Gd,F-codoped polar orthorhombic ZrO2 (Pca2₁) with Gd on 6.25% of cation sites and F on 3.12% of anion sites (stress-free, one quasi-random Zr30Gd2O62F2 cell, uniform polarization reversal with oxygen crossing the cation planes, through Pbcm) was studied in HSE06 on r²SCAN+rVV10 geometries (remark: 4f levels left out), where its computed band-gap energy (at the transition state) equals 5.52 eV. polar o-Hf0.5Zr0.5O2 with 3.12% of the cations replaced by Ca and 1.56% of the O sites left vacant as compensation ((111) film at -1% biaxial strain, one quasi-random Zr16Hf15CaO63 cell, lowest unconstrained path found for polarization reversal in 32 formula units) was studied in HSE06 on r²SCAN+rVV10 geometries, where its computed band-gap energy (at the transition state) equals 5.23 eV. rutile TiO2 ((001) film strained 25% of the way to the lattice of IrO2, space group P42/mnm) was studied in LDA (remark: not checked against measurements), where its computed band-gap energy equals 1.84 eV. Within HSE06 on r²SCAN+rVV10 geometries, zinc blende AlN with Ca on 16.7% of the cation sites and Ta on 8.33% of the cation sites (stress-free, one quasi-random Al36Ca8Ta4N48 cell) (remark: this method missed its lab check) is found to have a computed band-gap energy (counting any defect levels) of 1.67 eV. Within LDA, polar o-ZrO2 with 12.5% of the cations replaced by Ti ((111) film at -2% biaxial strain, one quasi-random Zr28Ti4O64 cell) (remark: not checked against measurements) is found to have a computed band-gap energy (counting any defect levels) of 3.05 eV. Within HSE06 on r²SCAN+rVV10 geometries, tetragonal (P42/nmc) ZrO2 with Ge on 6.25% of the cation sites, the dopants occupying adjacent cation planes in turn, normal to the b axis of the polar phase (stress-free, Zr30Ge2O64 cell) (remark: not checked against measurements) is found to have a computed band-gap energy (counting any defect levels) of 5.81 eV. a 4-layer stack of BN in Ab Bc Ca Ab stacking (sites lettered from the bottom, anions in capitals) was studied in rev-vdW-DF2 with spin-orbit coupling (remark: not checked against measurements), where its computed band-gap energy equals 4.03 eV. Within HSE06 on r²SCAN+rVV10 geometries, polar o-ZrO2 with 3.12% of the cations replaced by Ca and 1.56% of the O sites left vacant as compensation ((111) film at 0% biaxial strain, one quasi-random Zr31CaO63 cell) (remark: not checked against measurements) is found to have a computed band-gap energy (counting any defect levels) of 5.02 eV. planar-constrained hexagonal h-AlN with 50% of the cations replaced by Sc (clamped to the wurtzite phase's (0001) plane at 0% biaxial strain, one quasi-random Al24Sc24N48 cell) was studied in HSE06 on r²SCAN+rVV10 geometries (remark: this method missed its lab check), where its computed band-gap energy (counting any defect levels) equals 2.03 eV. t-ZrO2 (space group P42/nmc) co-doped with 12.5% Gd and 6.25% Ti on cation sites plus 3.12% compensating V_O per O site (stress-free, one quasi-random Zr26Gd4Ti2O62 cell) was studied in HSE06 on r²SCAN+rVV10 geometries (remark: not checked against measurements; 4f levels left out), where its computed band-gap energy (counting any defect levels) equals 5.00 eV. tetragonal P42/nmc Hf0.5Zr0.5O2 with Lu and Nb substituting 12.5% and 12.5% of the cations, respectively (stress-free, one quasi-random Hf12Zr12Lu4Nb4O64 cell) was studied in LDA (remark: not checked against measurements), where its computed band-gap energy (counting any defect levels) equals 3.01 eV. Within HSE06 on r²SCAN+rVV10 geometries, wurtzite Al0.75Sc0.25N doped with 8.33% Ga on the cation sites ((0001) film at +3% biaxial strain, one quasi-random Al32Sc12Ga4N48 cell) (remark: this method missed its lab check) is found to have a computed band-gap energy (counting any defect levels) of 4.18 eV.